Simulation summary

## O vacancy with added F near the interface of SiO2 on the polar faces of 4H-SiC, 2.6 Å from interface 1 on the amorphous SiO2 side, Si-face (0001) 4H-SiC/SiO2 interface
r²SCAN results
remark: one site in one model; the passivant doesn't stay bonded at the defect; a nearby site is lower; a lower state of another sort isn't counted; not checked against measurements
passivation reaction energy referenced to F2 molecules, with the Fermi level at midgap of 4H-SiC (negative = exothermic): -4.32 eV
HF-based passivation reaction energy with 1/2 H2 by-product (negative if exothermic), Fermi energy at mid-gap of 4H-SiC: -1.51 eV

## polar orthorhombic (Pca21) HfO2 with Al on 6.25% of the cation sites and H on 3.12% of the anion sites, stress-free, one quasi-random Hf30Al2O62H2 cell, uniform polarization reversal through the tetragonal structure
r2SCAN+rVV10 results
remark: not checked against measurements; the tetragonal structure is distorted
ferroelectric switching barrier: 72.9 meV per formula unit
energy of the switched state relative to the initial state, with the dopant sites unchanged: 37.4 meV per formula unit
Ps along c (ΔP/2): 49.4 μC cm⁻²